crystal, space group, functional, remark, RPBE energy of H₂ fragments coadsorbed on neighboring sites [eV]
TiAuGa₂(111) surface, "P4/mmm, no. 123", RPBE, "on (111), next to Ga and Ti", 0.08